{"compound": "substitutionally W-doped Zn2SnO4 (P4122) (6.25% of Zn sites, 1.5×10²¹ cm⁻³)", "system": "neutral dopant in a periodic supercell, site coordinated by 6 O, undoped r2SCAN lattice parameters, site symmetry 2, without SOC", "method": "TASK on r²SCAN geometries", "remark": "not checked against measurements", "mean energy of the minority-spin W d level in the conduction band above the valence band edge [eV]": 6.21, "minority-spin W d conduction-band level bottom above the VBM [eV]": 5.51, "top of the minority-spin W d level in the conduction band above the valence band edge [eV]": 6.74, "occupancy of the minority-spin W d level in the conduction band [%]": 0.0, "share on W of the minority-spin W d level in the conduction band [%]": 44}